Simulation summary

With DFT-r2SCAN, we obtain for Ta₈Ru (I4/mmm, #139) (+3% biaxial strain in the (100) plane, other dimensions held) a mean distance to the closest neighbouring atom of 2.864 Å, a shortest bond length from Ta to its first coordination sphere of 2.847 Å and a longest Ta–X distance (X = first-shell neighbor) of 3.422 Å. Calculations on Co₃Pd₅ (P4/mmm, #123) (+3% biaxial strain in the (001) plane, other dimensions held) with DFT-PBEsol yield a mean distance to the closest neighbouring atom of 2.616 Å, a shortest bond length from Pd to its first coordination sphere of 2.603 Å and a longest Pd–X distance (X = first-shell neighbor) of 2.852 Å. Calculations on Pd₆Cu₂B (Fm3̄m, #225) (on the lattice of Pd6Ag2B) with DFT-r2SCAN yield a mean distance to the closest neighbouring atom of 2.245 Å and an average Cu-site bond length (12 nearest neighbors) of 2.866 Å. With DFT-PBEsol, we obtain for Fe₅PdNi₆ (Cmmm, #65) (-4.5% uniaxial strain along [100], other dimensions held) a mean distance to the closest neighbouring atom of 2.417 Å, a shortest bond length from Ni to its first coordination sphere of 2.392 Å and a longest Ni–X distance (X = first-shell neighbor) of 2.598 Å. With DFT-PBEsol, we obtain for PbVF₆ (R3̄, #148) (on the lattice of PbMoF6) a mean distance to the closest neighbouring atom of 1.922 Å and an average V-site bond length (6 nearest neighbors) of 1.846 Å. Calculations on CoAg₂AuIn₂ (P3m1, #156) (on the lattice of CoAg2CuIn2) with DFT-r2SCAN yield a mean distance to the closest neighbouring atom of 2.737 Å and an average Au-site bond length (14 nearest neighbors) of 2.992 Å. With DFT-r2SCAN, we obtain for T′-phase lanthanum copper oxide (+1.8% shear strain between [001] and [110]) a mean distance to the closest neighbouring atom of 2.208 Å, a shortest bond length from O to its first coordination sphere of 1.996 Å and a longest O–X distance (X = first-shell neighbor) of 2.375 Å. Calculations on CoAl₂ (Fddd, #70) (on the lattice of CoCd2) with DFT-r2SCAN yield a mean distance to the closest neighbouring atom of 2.619 Å and an average Al-site bond length (15 nearest neighbors) of 3.196 Å. Calculations on W₂Au₁₀Zn₃Pd (Amm2, #38) (-1.5% biaxial strain in the (001) plane, other dimensions held) with DFT-r2SCAN yield a mean distance to the closest neighbouring atom of 2.747 Å, a shortest bond length from Au to its first coordination sphere of 2.731 Å and a longest Au–X distance (X = first-shell neighbor) of 2.982 Å. Calculations on HfN (P63/mmc) (-2.25% uniaxial strain along [0001], other dimensions held) with DFT-r2SCAN yield a mean distance to the closest neighbouring atom of 2.248 Å, a shortest bond length from Hf to its first coordination sphere of 2.248 Å and a longest Hf–X distance (X = first-shell neighbor) of 2.248 Å. With DFT-HSE06, we obtain for ordered Ag₂Sn₀.₅Si₀.₅S₃ (Cm, #8) (+1.5% shear strain between [100] and [010]) a mean distance to the closest neighbouring atom of 2.328 Å and a shortest bond length from S to its first coordination sphere of 2.087 Å. With DFT-r2SCAN, we obtain for Sr2IrPt (R3m) (on the lattice of Sr2IrNi) a mean distance to the closest neighbouring atom of 2.793 Å and an average Pt-site bond length (3 nearest neighbors) of 2.415 Å. Calculations on Hf₈Mo (I4/mmm, #139) (on the lattice of Ta8Mo) with DFT-PBEsol yield a mean distance to the closest neighbouring atom of 2.770 Å and a first-shell ⟨d⟩ at the Hf site of 2.947 Å. With DFT-r2SCAN, we obtain for In₂Cu₃SnSb₃ (Cm, #8) (+3% uniaxial strain along [010], other dimensions held) a mean distance to the closest neighbouring atom of 2.768 Å, a shortest bond length from Cu to its first coordination sphere of 2.742 Å and a longest Cu–X distance (X = first-shell neighbor) of 2.994 Å. With DFT-PBEsol, we obtain for RbAgC₂ (P4₂/mmc, #131) (on the lattice of CsAgC2) a mean distance to the closest neighbouring atom of 1.980 Å and an average Rb-site bond length (8 nearest neighbors) of 3.429 Å. With DFT-r2SCAN, we obtain for Ru₃Si₄ (C2/m, #12) (on the lattice of Ni3Si4) a mean distance to the closest neighbouring atom of 2.286 Å and a first-shell ⟨d⟩ at the Ru site of 2.532 Å. With DFT-r2SCAN, we obtain for Pb₃ZnS₄ (P4̄3m, #215) (on the lattice of Pb3ZnSe4) a mean distance to the closest neighbouring atom of 2.666 Å and a first-shell ⟨d⟩ at the S site of 2.487 Å. Calculations on V₄HgO₁₀ (Amm2, #38) (on the lattice of V4ZnO10) with DFT-r2SCAN yield a mean distance to the closest neighbouring atom of 1.745 Å and an average Hg-site bond length (4 nearest neighbors) of 2.239 Å. With DFT-PBEsol, we obtain for PbHg₅Se₆ (C2/m, #12) (on the lattice of PbSn5Se6) a mean distance to the closest neighbouring atom of 2.714 Å and an average Hg-site bond length (6 nearest neighbors) of 2.981 Å. With DFT-r2SCAN, we obtain for ScRhSnAl₄ (P4/mmm, #123) (+1% biaxial strain in the (100) plane, other dimensions held) a mean distance to the closest neighbouring atom of 2.665 Å, a shortest bond length from Sc to its first coordination sphere of 3.005 Å and a longest Sc–X distance (X = first-shell neighbor) of 3.040 Å. With DFT-r2SCAN, we obtain for LaPdZn (Pnma, #62) (+2% uniaxial strain along [001], other dimensions held) a mean distance to the closest neighbouring atom of 2.806 Å, a shortest bond length from Zn to its first coordination sphere of 2.712 Å and a longest Zn–X distance (X = first-shell neighbor) of 2.827 Å. With DFT-r2SCAN, we obtain for Al5As2Sb3 (R-3m) (+2% uniaxial strain along [0001], other dimensions held) a mean distance to the closest neighbouring atom of 2.738 Å, a shortest bond length from Al to its first coordination sphere of 2.654 Å and a longest Al–X distance (X = first-shell neighbor) of 2.930 Å. Calculations on SrCd₃Ga₂ (P6/mmm, #191) (on the lattice of SrAg3Ga2) with DFT-r2SCAN yield a mean distance to the closest neighbouring atom of 2.829 Å and an average Cd-site bond length (8 nearest neighbors) of 2.811 Å. Calculations on Ag₂MnSiSe₄ (I4̄, #82) (on the lattice of Na2MnSiSe4) with DFT-r2SCAN yield a mean distance to the closest neighbouring atom of 2.490 Å and an average Ag-site bond length (4 nearest neighbors) of 2.857 Å. Calculations on WOBr₄ (tungsten tetrabromide oxide) (I4, #79) (-2.25% biaxial strain in the (001) plane, other dimensions held) with r2SCAN+rVV10 yield a mean distance to the closest neighbouring atom of 2.229 Å, a shortest bond length from Br to its first coordination sphere of 2.455 Å and a longest Br–X distance (X = first-shell neighbor) of 2.455 Å. Calculations on C₆HF₅O (Cc, #9) (-3% uniaxial strain along [100], other dimensions held) with r2SCAN+D3(BJ) yield a mean distance to the closest neighbouring atom of 1.279 Å, a shortest bond length from O to its first coordination sphere of 0.968 Å and a longest O–X distance (X = first-shell neighbor) of 0.976 Å. Calculations on Zr₂NiGeSi (C2/m, #12) (+2.4% biaxial strain in the (001) plane, other dimensions held) with DFT-r2SCAN yield a mean distance to the closest neighbouring atom of 2.533 Å, a shortest bond length from Ni to its first coordination sphere of 2.314 Å and a longest Ni–X distance (X = first-shell neighbor) of 2.484 Å. With DFT-r2SCAN, we obtain for Rh2O3(II)-type diindium trioxide (+3.6% shear strain between [001] and [010]) a mean distance to the closest neighbouring atom of 2.138 Å, a shortest bond length from O to its first coordination sphere of 2.124 Å and a longest O–X distance (X = first-shell neighbor) of 2.312 Å. With DFT-r2SCAN, we obtain for Ag2ZnSiO4 (Pc) (+1.6% biaxial strain in the (001) plane, other dimensions held) a mean distance to the closest neighbouring atom of 1.862 Å, a shortest bond length from Si to its first coordination sphere of 1.641 Å and a longest Si–X distance (X = first-shell neighbor) of 1.651 Å. With DFT-HSE06, we obtain for Rb2SI4 (I4/mmm) (on the lattice of Rb2SBr4) a mean distance to the closest neighbouring atom of 2.930 Å and a first-shell ⟨d⟩ at the I site of 2.673 Å. Calculations on RuPtCoAl3 (P4mm) (+3% biaxial strain in the (001) plane, other dimensions held) with DFT-PBEsol yield a mean distance to the closest neighbouring atom of 2.578 Å, a shortest bond length from Co to its first coordination sphere of 2.530 Å and a longest Co–X distance (X = first-shell neighbor) of 3.077 Å. With DFT-r2SCAN, we obtain for Ti₄AlN₃ (P6₃/mmc, #194) (+1.8% shear strain between [1-100] and [11-20]) a mean distance to the closest neighbouring atom of 2.171 Å, a shortest bond length from Al to its first coordination sphere of 2.823 Å and a longest Al–X distance (X = first-shell neighbor) of 3.004 Å.